Simulation summary

PBEsol on r2SCAN+rVV10 geometries run on short-circuited TiN(111)/Pca2_1-Hf0.5Zr0.5O2(001)/TiN(111) heterostructure with each electrode terminated by its Ti plane, 8 cation planes thick, ordered alloy, rock-salt TiN strained to fit the film, abrupt single-domain model, polarization counted from cubic fluorite, with 1/2 O added and 1/2 H added for each outermost cation at its top interface, at the bottom electrode (remark: the same calculation in r2SCAN+rVV10 missed its lab check; includes any change in the interface's bonding) finished: change in electron Schottky barrier height on polarization reversal (P away from minus toward the electrode) = 0.51 eV
HSE06-D3(BJ) on r2SCAN+rVV10 geometries run on one Br atom on free-standing graphene with a V2 defect, at the TS for diffusion through the layer (remark: bonds of the sheet break open) finished: total magnetization = 1 Bohr magnetons
HSE06 on r2SCAN geometries run on In2O3 in the amorphous phase, O atom (bonded to 4 In; 3.64 Å from the defect) at an O vacancy (charge 0; the missing O was bonded to 4 In; nearest metals In at 1.9 Å, In at 2.1 Å, In at 2.3 Å, In at 2.8 Å and In at 3.9 Å) (remark: such values missed their lab check; a learned potential made the glass; the structure isn't a minimum in HSE06; it may ionize in a larger cell) finished: ¹⁷O quadrupolar coupling constant C_Q = 2.28 MHz
r2SCAN ΔSCF run on HfZrO4 (space group Pc), gallium at the hafnium position complexed with tungsten at the hafnium position, polar orthorhombic phase, Hf and Zr in alternate (001) planes, charge +1, atom: W with 7 O at 1.84 to 2.23 Å, part of the defect (remark: such values missed their lab check, which had only other elements) finished: W 4f core-level shift with respect to W_Hf in the +2 charge state = -0.29 eV, W 4f initial-state CLS vs. W_Hf (q = +2) = -0.32 eV, final-state contribution to the W 4f core-level shift relative to W on the Hf site in charge state +2 = 0.03 eV
HSE06 (partly with r2SCAN force constants) + T-matrix and Boltzmann transport run on β-Ga2O3 (space group C2/m), interstitial As, charge +5, no free-carrier scattering, 1e20 defects/cm³, averaged over directions (remark: the same calculation in r2SCAN missed its lab check on dopants that give free carriers; the defect's scattering is probably a little low; probably a little high, from the phonon mesh) finished: relative reduction in κ_ph (300 K) = 38 %, 1/κ_defective − 1/κ_pristine at room temperature = 37 m K/kW
r2SCAN+rVV10//rev-vdW-DF2 run on COH* → CO* + H* on Al/Cu-terminated θ-CuAl2(101) (remark: the same calculation in rev-vdW-DF2 missed its lab check) finished: activation energy from the adsorbed reactant = 0.63 eV
HSE run on HfO2 (space group Pca21), N on O's site, on the O site with 3 Hf neighbours at a mean 2.10 Å, net spin 1 μB at charge 0 and 0 μB at charge -1, in a metastable form at charge -1 (remark: from an extrapolated curve; such barriers missed their lab check, and real ones can be far lower) finished: classical hole trapping barrier from configuration-coordinate potential energy curves, defect charge -1 before capture = 0.30 eV
transition-state theory on RPBE//r2SCAN+rVV10 run on H-terminated Ge(111) (one H per surface Ge atom), etch step (*Ge)SiH3 + HCl(g) → *GeH + SiH3Cl(g) (HCl breaking the last Si-Ge back bond), computational cell spanning 1.25 nm² in the surface plane (remark: r2SCAN+rVV10 missed its lab check on barriers) finished: common logarithm of the rate in s⁻¹ per empty site for crossing the barrier from the gas at 1 Torr and 25 °C = -24.4, common logarithm of the rate in s⁻¹ per empty site for crossing the barrier from the gas at 1 Torr and 250 °C = -13.0, common logarithm of the rate in s⁻¹ per empty site for crossing the barrier from the gas at 1 Torr and 600 °C = -6.9
r2SCAN+rVV10 run on uncovered amorphous Al2O3 surface, ligand transfer O* + NbCl5 → O-NbCl4* + Cl*, which hands Cl to a top Al atom (originally bonded to 3 O), simulation cell with a 1.11 nm² cross-section parallel to the surface (remark: not checked against measurements; a ligand has nearly transferred in the adsorbed state; one patch of a glass that a learned potential made) finished: ΔE_ads before reaction (negative if bound) = -2.79 eV
r²SCAN run on hexagonal La2O3, silicon at the lanthanum position complexed with hydrogen in an interstitial position, charge -2, C1 symmetry, atom: the defect's H, with 5 La and 7 O as neighbours (remark: the structure may be metastable in r2SCAN) finished: largest principal self-force constant with all other atoms frozen = 4.35 eV/Å², self-force constant along the middle principal axis with the rest of the lattice frozen = 3.00 eV/Å², smallest eigenvalue of the on-site force-constant matrix with all other atoms held fixed = 2.25 eV/Å², decrease in harmonic zero-point energy on replacing hydrogen with deuterium = 50 meV
r²SCAN run on Si (space group Fd-3m), interstitial Hf at the 30° Shockley partial, Burgers vector 1/6⟨112⟩, line along ⟨110⟩, glide plane (111), core structure: glide set, with its core atoms paired along the line, one defect per 15.4 Å of line (remark: this method missed its lab check) finished: dislocation binding energy of the defect with charge +1, positive if attractive = 0.61 eV, dislocation binding energy of the defect with charge +2, positive if attractive = 0.75 eV, dislocation binding energy of the defect with charge 0, positive if attractive = 0.80 eV
HISS run on O interstitial near the m-HfO2(001)/a-SiO2 interface, 0.1 Å into the monoclinic HfO2 from interface 1, bonded to 1 O at charge +2, bonded to 2 Si at charge -2, Fermi level at the VBM of monoclinic HfO2, against O2 molecules (remark: one site in one model; includes a wider rearrangement of the stack; the defect moves or rebonds away from this site; not converged with the cell's size; not checked against measurements) finished: E^f (q = 0) = 1.11 eV
harmonic transition-state theory on RPBE//rev-vdW-DF2 run on CH3OH* → CH2OH* + H* on Rh(111) with 2.5 Me-amd per nm², 1.57 nm² cell, Me-amd: N,N'-dimethylacetamidinate (remark: any barrier to entering the layer is left out) finished: log10 of the unblocked reaction probability per gas-surface encounter at 300 °C (no blocking by the layer) = -12.7
harmonic transition-state theory on optB88-vdW//rev-vdW-DF2 run on reaction Al(CH3)2Cl* → Al(CH3)Cl* + CH3* on Al/Ir-terminated IrAl(110) precovered with 2.9 CH2CHCH2 per nm², 1.02 nm² of surface per periodic cell (remark: the same calculation in rev-vdW-DF2 missed its lab check on clean surfaces' barriers; no saddle, and the path may rise further; may be too fast, as any rise to the separated fragments isn't counted) finished: log10(k_f/s⁻¹) at 200 °C = 8.8, log10(k_f/s⁻¹) at 300 °C = 9.5, log10(k_f/s⁻¹) at 400 °C = 9.9, log10 of the unblocked reaction probability per gas-surface encounter at 300 °C (no blocking by the layer) = 0.0
CCSD(T)//ωB97X-D3(BJ) run on the gas-phase ligand exchange TiBr4 + In(CH3)3 → Ti(CH3)Br3 + In(CH3)2Br (remark: not checked against measurements) finished: ΔH of reaction at 298 K = -14.0 kJ mol⁻¹
rev-vdW-DF2 run on H in place of one Ni atom 1.4 Å below the Al-terminated NiAl(100) surface, H sits at the side of the vacancy, whose formation is included (remark: metastable, as the impurity lies lower away from the site) finished: H height above the topmost atoms of the clean surface = -1.34 Å, deviation of the hydrogen atom from the regular lattice position = 1.22 Å, H–Ni NN distance = 1.57 Å, partial charge on H from Bader analysis = -0.64 e, maximum relaxation distance of any host atom = 0.20 Å
DD-r2SCAN run on GaP, scandium at the gallium position, most stable geometry for each charge state (remark: not checked against measurements) finished: V_rel (q = 0) = 11.8 Å3, dE_f/dε for biaxial strain in the (001) plane, tension positive, q = 0 = -77 meV/%, strain derivative of the defect formation energy under uniaxial tension along [110], charge state 0 = -38 meV/%
HSE run on monoclinic ZrO2 (space group P21/c), palladium at the zirconium position, charge -1, spin 1/2, about C1 symmetry, nucleus: O with 1 Pd at 1.97 Å and 2 Zr at 2.06 to 2.09 Å, 1.97 Å from the atom with the most spin finished: atomic p spin population ρ_p (PAW sphere) = 0.013 electrons
transition-state theory on r2SCAN+rVV10 run on Hf2Si2O5N2 glass, reaction Si-O + H2 → Si-H + H-O of one molecule with one Si-O bond, one 1.61 Å bond selected for a low-lying TS, attacked Si [3 O, 1 N], leaving O [1 Si, 1 Hf], angle 97° to the bond (remark: not checked against measurements; a learned potential made the glass; other bonds change too; the search is unsure in glasses with a metal; the attacked bond doesn't fully break; a higher saddle may lie on the way; no tunnelling or back reaction) finished: log10 of the number of reactions per bond per second at 400 °C when equilibrated with the gas at 1 bar = -3.2, log10 of the number of reactions per bond per second at 900 °C when equilibrated with the gas at 1 bar = 1.1
r²SCAN run on amorphous In-Ga-Zn-O (In:Ga:Zn = 5:1:3), O atom (bonded to 2 In and 3 Zn; to 1 In and 3 Zn without the defect; 3.26 Å from the defect) at interstitial H (charge -1; as H on metal; nearest metals Zn at 1.7 Å, In at 1.9 Å, Zn at 2.6 Å, In at 3.2 Å and In at 3.3 Å) (remark: such values missed their lab check; a learned potential made the glass; usually not the lowest form at this charge; includes a lasting rearrangement of the glass) finished: ¹⁷O quadrupolar coupling constant C_Q = 1.98 MHz, η_Q = 0.61
HSE06-D3(BJ)//r2SCAN+rVV10 run on anatase TiO2(101) covered with 10.3 F per nm², reaction Ti* + 4 F* + 2 SiH4(g) → Ti vacancy + TiH2F2(g) + 2 SiH3F(g) at a top Ti atom (originally bonded to 4 O and 2 F), simulation cell with a 1.16 nm² cross-section parallel to the surface (remark: r2SCAN+rVV10 missed its lab check on which materials etch) finished: energy change of the overall reaction per etched atom = 5.50 eV
HSE run on wurtzite AlN (space group P63mc), Ti on Al's site next to Zr on Al's site, in its lowest form at each charge (remark: the spin is unsure; not checked against measurements) finished: formation energy change ΔE_form at the VBM for defect charge -1 and a -1.5% hydrostatic change in cell volume = 280 meV, formation energy change ΔE_form at the VBM for defect charge -1 and a +1.5% hydrostatic change in cell volume = -274 meV, ΔE_form (-2% biaxial strain, (001) plane, q = -1, E_F at VBM) = 1071 meV, ΔE_form (+2% biaxial strain, (001) plane, q = -1, E_F at VBM) = -1064 meV, ΔE_form (-1% strain, uniaxial stress ∥ [100], q = -1, E_F at VBM, most stable orientation) = 180 meV, ΔE_form (+1% strain, uniaxial stress ∥ [100], q = -1, E_F at VBM, most stable orientation) = -216 meV
optB88-vdW on rev-vdW-DF2 geometries run on bare tetragonal W2N(001), of the β-Mo2N type, ordered monolayer of the amine C8H19N (R-NH2 → RNH2*, R = octyl), 3.64 molecules per nm², 2 per cell (remark: this kind of calculation missed its lab check; such changes were mostly too negative; noisy by about 0.05 eV) finished: WF shift vs. uncoated substrate = -2.23 eV
rev-vdW-DF2 run on AlH(CH3)2* dissociation into Al(CH3)2* and H* on Al-terminated Al3Ta(110) with 7.2 preadsorbed Br atoms per nm², 1.4 nm² of surface per periodic cell (remark: this method missed its lab check on clean surfaces' barriers; the layer has a lower arrangement that the search missed; the barrier may be too high, as the path starts above the reactants' lowest state; the saddle has no imaginary mode on a rigid slab; the surface itself rearranges; counts from the reactant's rearranged layer; the top may be too high, as its layer is in a higher form than the reactant's; may include a further rebuilding of the surface; any barrier to entering the layer is left out) finished: E_TS − E(gas-phase reactant) = -0.03 eV
PBEsol at r2SCAN's lattice run on GaAs, carbon at the arsenic position complexed with sulfur at the arsenic position, defect charge 0, Cs point symmetry finished: average C–Ga bond length (4 bonds of the defect C, 64-site supercell, single k-point) = 2.045 Å, average S–Ga bond length (3 bonds of the defect S, 64-site supercell, single k-point) = 2.457 Å
ωB97X-D3(BJ) run on gas-phase reaction MoH2Cp2 + Si(NH2)4 → MoH2(NH2)Cp + Si(NH2)3(cyclo[CHCHCHCHCH]), second reactant: a molecular model of an amino group; surface modeled: silicon nitride finished: R_Mo–C (reacting bond in reactant 1) = 2.22 Å, Mo–C Mayer bond order in the first reactant (reacting bond) = 2.41, q(Mo) (Hirshfeld, reactant 1) = 0.35 e, length of the reacting Si–N bond in the second reactant = 1.72 Å, MBO of the reacting Si–N bond in reactant 2 = 1.18, Hirshfeld charge on Si in the second reactant = 0.46 e
rev-vdW-DF2 run on OH-terminated amorphous InGaZnO4 (6.9 OH nm⁻²), band of the antisymmetric C-H stretch of CH3 bonded to C (6 modes per cell) at the reacting site before the step O-SiH2(NHtBu)* + H2O → O-SiH2(OH)* + tBuNH2 (earlier: SiH2(NHtBu)2 binds at O-H and loses NHtBu as tBuNH2), cell covering 1.2 square nanometres (remark: such values missed their lab check in r2SCAN+rVV10; one small patch, and a learned potential made the glass) finished: intensity-weighted mean harmonic frequency = 3000 cm^-1
rev-vdW-DF2 run on Hf(CH3O)(MeCp)2(NH2) adsorbed on Hf/N-terminated HfN(100) finished: d(Hf_ads–N_surf), shortest = 2.24 Å, shortest adsorbate-surface Hf-Hf bond length = 3.19 Å, d(C_ads–Hf_surf), shortest = 2.65 Å, d(O_ads–Hf_surf), shortest = 2.17 Å, d(N_ads–Hf_surf), shortest = 2.24 Å, longest carbon-carbon bond length in the adsorbate = 1.50 Å
rev-vdW-DF2//r2SCAN+rVV10 run on (100)-(2×1) Si0.5Ge0.5 with one H on each dimer atom, etch step H2O2(g) → H2O (near the surface, with no covalent bond to it) + O (on the site's own Ge and its neighbour Si), with the surface's Ge-Si (the named bond) parted (the first reaction of H2O2 near the Ge-Si dimer bond of (*Si)2(*SiH)GeH), near the site: one Si atom starts bonded to H at 1.49, Ge at 2.38, Ge at 2.39, Ge at 2.44 Å, 1.22 nm² cell (remark: r2SCAN+rVV10 missed its lab check on barriers; another bond may react more easily; one random arrangement of the alloy) finished: E(TS) − E(adsorbed state) = 0.50 eV, E_TS relative to the separated reactants = 0.27 eV, barrier height for the reverse reaction = 4.74 eV, overall barrier (largest rise from any state to a later one) = 0.50 eV
r2SCAN+rVV10 run on β-Si3N4(0001) (NH2: 6.0 nm⁻², NH: 6.0 nm⁻²), band of the antisymmetric N-H stretch of weakly hydrogen-bonded NH2 bonded to Si (the lower in wavenumber of 2 such; 2 modes per cell) at the reacting site after the step N-H* + HfI4 → N-HfI3* + HI, cell covering 1.5 square nanometres (remark: such values missed their lab check in r2SCAN+rVV10; the product may have lower forms) finished: intensity-weighted mean harmonic frequency = 3570 cm^-1, harmonic frequency with H replaced by D = 2627 cm^-1
LAK on r2SCAN geometries run on amorphous In-Ga-O with In:Ga = 1:2, O atom (bonded to 2 In and 1 Ga; 2.78 Å from the defect) at interstitial H (charge +1; as a hydroxyl; nearest metals Ga at 2.4 Å, In at 2.8 Å, Ga at 2.8 Å, In at 3.0 Å and Ga at 3.1 Å) (remark: such values missed their lab check; a learned potential made the glass) finished: ¹⁷O quadrupolar coupling constant C_Q = 5.44 MHz
r²SCAN run on amorphous In-Ga oxide (In:Ga = 1:1), O atom (bonded to 2 In and 1 Ga; 3.25 Å from the defect) at interstitial H (charge +1; as a hydroxyl; nearest metals Ga at 2.5 Å, In at 2.6 Å, In at 2.9 Å, Ga at 3.1 Å and Ga at 3.2 Å) (remark: such values missed their lab check; a learned potential made the glass) finished: ¹⁷O quadrupolar coupling constant C_Q = 3.16 MHz, η_Q = 0.48